DFT results

Compound; Space group; Case; Theory; Remark; Result
amorphous In-Ga-Zn-O (In:Ga:Zn = 3:2:1); -; "Ga atom (neighbours O at 1.83, 1.84, 2.06 and 2.30 Å; H at 1.59 Å; nearest metal Zn at 3.00 Å; 1.59 Å from the defect) at an O vacancy holding one H (charge -1; as H on metal; the missing O was bonded to 2 In and 2 Ga; nearest metals Ga at 1.6 Å, In at 2.1 Å, Ga at 2.2 Å, In at 2.8 Å and Zn at 3.4 Å)"; LAK ΔSCF on r2SCAN geometries; "not checked against measurements; a learned potential made the glass; it may ionize in a larger cell; metals trap two of the electrons, and in HSE06 such forms are almost never as stable as charge +1; without the cell's charged background, about 0.2 eV higher per unit of positive charge"; Ga 2p binding energy relative to the average for gallium in the defect-free film -0.46 eV
amorphous indium gallium oxide with an atomic In:Ga ratio of 1:2; -; "Ga atom (neighbours O at 1.83, 1.89 and 1.90 Å; H at 1.57 Å; nearest metal Ga at 3.12 Å; 1.57 Å from the defect) at interstitial H (charge -1; as H on metal; nearest metals Ga at 1.6 Å, Ga at 2.2 Å, Ga at 2.6 Å, In at 2.8 Å and Ga at 3.1 Å)"; r2SCAN ΔSCF; "not checked against measurements; a learned potential made the glass; usually not the lowest form at this charge; without the cell's charged background, about 0.2 eV higher per unit of positive charge"; Ga 2p binding energy relative to the average for gallium in the defect-free film -0.55 eV
zinc-blende GaSb; F-43m; vacancy of Sb, charge -1, atom: Ga with 3 Sb at 2.71 to 2.96 Å and 1 Ga at 2.84 Å, 2.1 Å from the defect; HSE06 ΔSCF on r2SCAN geometries; "such values missed their lab check, which had only other elements; metastable, as the same atoms form a lower defect; one k-point can split like atoms by about 0.3 eV"; Ga 2p core-electron binding energy shift (ΔCEBE) relative to the pristine lattice -0.22 eV
β-Ga2O3; C2/m, monoclinic; Br_O, charge +1, on the O site with 3 Ga at 1.84 to 1.94 Å, atom: Ga with 3 O at 1.80 to 1.82 Å and 1 Br at 2.40 Å, 2.4 Å from the defect; r2SCAN ΔSCF; such values missed their lab check, which had only other elements; "gallium 2p core-electron binding energy minus its value at the same site in the defect-free lattice 0.96 eV; Ga 2p core-level binding energy shift relative to the average over Ga sites in the perfect crystal 1.01 eV; initial-state Ga 2p binding-energy shift with respect to the corresponding site in the pristine crystal 1.17 eV; screening contribution to the Ga 2p binding-energy shift with respect to the corresponding site in the pristine crystal -0.21 eV"
amorphous In-Ga-Zn-O (In:Ga:Zn = 1:1:2); -; "Ga atom (neighbours O at 1.82, 1.82, 1.86 and 1.88 Å; nearest metal In at 2.95 Å), defect-free, quenched sample 7"; HSE06 ΔSCF on r2SCAN geometries; "not checked against measurements; a learned potential made the glass"; Ga 2p binding energy relative to the average for gallium in the defect-free film -0.14 eV
Si3N4/Al0.25Ga0.75N (polar faces); -; "Ga atom (bonded to 3 N at 1.89 Å; 4.4 Å from the defect's centre; 1.0 Å into the Al0.25Ga0.75N from the interface at the metal face (0001) of Al0.25Ga0.75N) at interstitial H (charge +1; 1.8 Å into the amorphous Si3N4 from the interface at the metal face (0001) of Al0.25Ga0.75N) in a stack"; r2SCAN ΔSCF on HSE06 geometries; "atoms' shifts narrowly missed their lab check; one small model of the interface; includes a wider rearrangement of the stack; a bond of the stack has broken"; Ga 2p CLS vs. the same atom with the defect absent 1.19 eV
Si3N4/GaN (polar faces); -; "Ga atom (bonded to 4 N at 1.84 to 2.03 Å; 1.8 Å from the defect's centre; 1.3 Å into the GaN from the interface at the N face (000-1) of GaN) at an N dangling bond (backed by three Ga) (charge -1; 0.8 Å into the GaN from the interface at the N face (000-1) of GaN) in a stack"; HSE06 ΔSCF; "atoms' shifts narrowly missed their lab check; one small model of the interface"; Ga 2p CLS vs. the mean BE in the defect-free GaN interior -0.42 eV
amorphous gallium zinc oxide with an atomic Ga:Zn ratio of 2:1; -; "Ga atom (neighbours O at 1.89, 1.91, 1.94 and 2.01 Å; H at 1.64 Å; nearest metal Zn at 2.91 Å; 1.64 Å from the defect) at an O vacancy holding one H (charge -1; as H on metal; the missing O was bonded to 3 Ga; nearest metals Ga at 1.5 Å, Ga at 2.0 Å, Zn at 2.7 Å, Ga at 2.8 Å and Zn at 3.4 Å)"; LAK ΔSCF on r2SCAN geometries; "not checked against measurements; a learned potential made the glass; metals trap two of the electrons; without the cell's charged background, about 0.2 eV higher per unit of positive charge"; Ga 2p binding energy relative to the average for gallium in the defect-free film -0.29 eV
amorphous In-Ga-Zn-O (In:Ga:Zn = 2:3:1); -; nearest metal to an H on metal at an O vacancy holding one H (charge +1); LAK ΔSCF on r2SCAN geometries; "not checked against measurements; a learned potential made the glass; without the cell's charged background, about 0.2 eV higher per unit of positive charge; some sites include a lasting rearrangement of the glass"; "average Ga 2p chemical shift at 20 gallium sites from the mean gallium binding energy in the defect-free film 0.12 eV; minimum Ga 2p core-level binding-energy shift over 20 Ga sites (relative to the Ga mean in the defect-free film) -0.60 eV; shift in Ga 2p core-electron binding energy (ΔCEBE) from the Ga average of the film without defects, maximum of 20 gallium sites 0.66 eV; relative Ga 2p binding energy (Ga mean in the defect-free film set to zero), mean across the 13 sites with 3 O + 1 H coordination 0.12 eV; relative Ga 2p binding energy (Ga mean in the defect-free film set to zero), mean across the 7 sites with 4 O + 1 H coordination 0.11 eV"
amorphous In-Ga-Zn-O (In:Ga:Zn = 1:3:6); -; "Ga atom (with a share of the trapped electrons; neighbours O at 1.86, 1.88 and 1.90 Å; nearest metal Zn at 2.45 Å; 1.64 Å from the defect) at an O vacancy (charge 0; the missing O was bonded to 1 Ga and 3 Zn; nearest metals Zn at 1.5 Å, Ga at 1.6 Å, Zn at 2.0 Å, Zn at 2.7 Å and Zn at 3.5 Å)"; LAK ΔSCF on r2SCAN geometries; "not checked against measurements; a learned potential made the glass"; Ga 2p binding energy relative to the average for gallium in the defect-free film -0.61 eV
Al2O3/Al0.25Ga0.75N(0001) stack; -; "Ga atom (bonded to 1 H at 1.66 Å, 3 N at 1.97 to 2.04 Å and 1 O at 2.01 Å; bonded to the added H; 0.8 Å into the Al0.25Ga0.75N from the interface at the Ga face (0001) of Al0.25Ga0.75N) at interstitial H (charge -1; 0.3 Å into the amorphous Al2O3 from the interface at the Ga face (0001) of Al0.25Ga0.75N) in a stack"; HSE06 ΔSCF; "atoms' shifts narrowly missed their lab check; one small model of the interface; the glass has partly ordered"; Ga 2p CLS vs. the same atom with the defect absent -0.80 eV
amorphous indium gallium oxide with an atomic In:Ga ratio of 1:1; -; "Ga atom (neighbours O at 1.83, 1.87, 1.87 and 2.29 Å; H at 1.73 Å; nearest metal Ga at 3.09 Å; 1.73 Å from the defect) at an O vacancy holding two H (charge +2; as one H on metal and a hydroxyl; the missing O was bonded to 3 Ga; nearest metals Ga at 1.9 Å, Ga at 2.0 Å, Ga at 2.4 Å, In at 3.3 Å and Ga at 3.3 Å)"; LAK ΔSCF on r2SCAN geometries; "not checked against measurements; a learned potential made the glass; without the cell's charged background, about 0.2 eV higher per unit of positive charge"; Ga 2p binding energy relative to the average for gallium in the defect-free film 0.68 eV
CuAu-type InGaAs2; -; Be_Ga, In and Ga in alternate (001) planes (the real alloy is mostly random), charge -1, atom: Ga with 4 As at 2.47 to 2.49 Å, 4.1 Å from the defect; r2SCAN ΔSCF; "such values missed their lab check, which had only other elements; one k-point can split like atoms by about 0.3 eV"; "Ga 2p core-electron binding energy shift (ΔCEBE) relative to the pristine lattice -0.24 eV; initial-state term of ΔE_B(Ga 2p) (defective minus perfect crystal) -0.24 eV; final-state relaxation contribution to the Ga 2p BE shift from the perfect-lattice value 0.00 eV"
amorphous In3GaZn2O8 with an amorphous Al2O3 overlayer; -; "Ga atom (bonded to 5 O at 1.84 to 2.11 Å; 3.0 Å from the defect's centre; at the interface) at an O vacancy with added N (charge +3; spin moment 2 μB; 1.1 Å into the amorphous In3GaZn2O8 from the interface) in a stack"; PBEsol ΔSCF on HSE06 geometries; "atoms' shifts narrowly missed their lab check; one small model of the interface; the mean of any spin-split line; includes a wider rearrangement of the stack; atoms move off their sites"; Ga 2p CLS vs. the same atom with the defect absent 0.69 eV
amorphous In-Ga oxide (In:Ga = 1:5); -; "Ga atom (neighbours O at 1.85, 1.89, 1.93, 1.97 and 2.00 Å; nearest metal Ga at 2.91 Å), defect-free, quenched sample 8"; HSE06 ΔSCF on r2SCAN geometries; "not checked against measurements; a learned potential made the glass"; Ga 2p binding energy relative to the average for gallium in the defect-free film -0.02 eV
glassy InGaZnO4; -; "Ga atom (with a share of the trapped electrons; neighbours O at 1.91, 1.98 and 1.98 Å; nearest metal Ga at 2.54 Å; 1.79 Å from the defect) at an O vacancy holding one H (charge -1; as H on metal; the missing O was bonded to 1 In and 2 Ga; nearest metals Ga at 1.7 Å, Ga at 1.8 Å, In at 2.4 Å, Zn at 2.8 Å and Zn at 3.2 Å)"; r2SCAN ΔSCF; "not checked against measurements; a learned potential made the glass; metals trap two of the electrons, and in HSE06 such forms are almost never as stable as charge +1; without the cell's charged background, about 0.2 eV higher per unit of positive charge"; Ga 2p binding energy relative to the average for gallium in the defect-free film -0.33 eV
amorphous Al2O3 on amorphous InGaZnO4; -; "Ga atom (bonded to 5 O at 1.81 to 2.21 Å; 3.7 Å from the defect's centre; 0.9 Å into the amorphous InGaZnO4 from the interface) at C on O's site with added H (charge +7; 4.6 Å into the amorphous InGaZnO4 from the interface) in a stack"; r2SCAN ΔSCF on HSE06 geometries; "atoms' shifts narrowly missed their lab check; one small model of the interface; includes a wider rearrangement of the stack; an unsure alignment; atoms move off their sites"; ΔE_B(Ga 2p) referenced to the average line position inside the a-InGaZnO4 layer without the defect 1.59 eV
amorphous gallium zinc oxide with an atomic Ga:Zn ratio of 1:5; -; "Ga atom (with a share of the trapped electrons; neighbours O at 1.91, 1.98 and 1.99 Å; nearest metal Zn at 2.44 Å; 1.62 Å from the defect) at an O vacancy holding one H (charge -1; as H on metal; the missing O was bonded to 1 Ga and 3 Zn; nearest metals Ga at 1.6 Å, Zn at 1.8 Å, Zn at 2.1 Å, Zn at 2.7 Å and Ga at 3.2 Å)"; LAK ΔSCF on r2SCAN geometries; "not checked against measurements; a learned potential made the glass; metals trap two of the electrons, and in HSE06 such forms are almost never as stable as charge +1; without the cell's charged background, about 0.2 eV higher per unit of positive charge"; Ga 2p binding energy relative to the average for gallium in the defect-free film -0.37 eV
pseudomorphic Al0.25Ga0.75N on GaN(0001); -; "Ga atom (bonded to 3 N at 1.96 to 2.06 Å and 1 Ga at 2.76 Å; 2.3 Å from the defect's centre; 0.9 Å into the GaN from the interface at the Ga face (0001) of GaN) at an N vacancy with added F (charge 0; 2.2 Å into the GaN from the interface at the Ga face (0001) of GaN) in a stack"; PBEsol ΔSCF on HSE06 geometries; "atoms' shifts narrowly missed their lab check; one small model of the interface; the alloy is an ordered stand-in"; "Ga 2p CLS vs. the mean BE in the defect-free GaN interior -0.25 eV; Ga 2p binding energy shift due to initial-state effects, relative to the line averaged over the GaN interior before the defect is introduced 0.12 eV; core-hole relaxation part of the Ga 2p chemical shift with respect to the mean line inside the defect-free GaN -0.37 eV"
amorphous In-Ga-Zn-O (In:Ga:Zn = 2:1:2); -; "Ga atom (neighbours O at 1.81, 1.82 and 1.93 Å; H at 1.60 Å; nearest metal Ga at 3.05 Å; 1.6 Å from the defect) at an O vacancy holding one H (charge +1; as H on metal; the missing O was bonded to 1 In, 1 Ga and 1 Zn; nearest metals Ga at 1.7 Å, In at 2.3 Å, Zn at 2.4 Å, In at 3.3 Å and Zn at 3.3 Å)"; LAK ΔSCF on r2SCAN geometries; "not checked against measurements; a learned potential made the glass; without the cell's charged background, about 0.2 eV higher per unit of positive charge"; Ga 2p binding energy relative to the average for gallium in the defect-free film 0.39 eV
amorphous In-Ga-Zn-O (In:Ga:Zn = 5:1:3); -; metal with a share of the trapped electrons at an O vacancy (charge 0); LAK ΔSCF on r2SCAN geometries; "not checked against measurements; a learned potential made the glass"; "average Ga 2p chemical shift at 5 gallium sites from the mean gallium binding energy in the defect-free film -0.35 eV; minimum Ga 2p core-level binding-energy shift over 5 Ga sites (relative to the Ga mean in the defect-free film) -0.78 eV; shift in Ga 2p core-electron binding energy (ΔCEBE) from the Ga average of the film without defects, maximum of 5 gallium sites 0.02 eV; Ga 2p binding energy shift scatter (1σ, 5 sites where the selected atom is Ga) 0.36 eV"
amorphous indium gallium oxide with an atomic In:Ga ratio of 3:1; -; metal with a share of the trapped electrons at an O vacancy (charge 0); HSE06 ΔSCF on r2SCAN geometries; "not checked against measurements; a learned potential made the glass; some sites may ionize in a larger cell; some sites aren't minima in HSE06"; "average Ga 2p chemical shift at 14 gallium sites from the mean gallium binding energy in the defect-free film -0.52 eV; minimum Ga 2p core-level binding-energy shift over 14 Ga sites (relative to the Ga mean in the defect-free film) -1.39 eV; shift in Ga 2p core-electron binding energy (ΔCEBE) from the Ga average of the film without defects, maximum of 14 gallium sites -0.14 eV; Ga 2p binding energy shift scatter (1σ, 14 sites where the selected atom is Ga) 0.33 eV"
amorphous gallium zinc oxide with an atomic Ga:Zn ratio of 5:1; -; "Ga atom (neighbours O at 1.75, 1.81, 1.96 and 2.07 Å; nearest metal Ga at 3.02 Å; 2.22 Å from the defect) at an O vacancy (charge +2; the missing O was bonded to 2 Ga and 2 Zn; nearest metals Ga at 2.2 Å, Ga at 2.4 Å, Zn at 2.5 Å, Zn at 2.8 Å and Ga at 3.4 Å)"; r2SCAN ΔSCF; "not checked against measurements; a learned potential made the glass; without the cell's charged background, about 0.2 eV higher per unit of positive charge"; Ga 2p binding energy relative to the average for gallium in the defect-free film 0.80 eV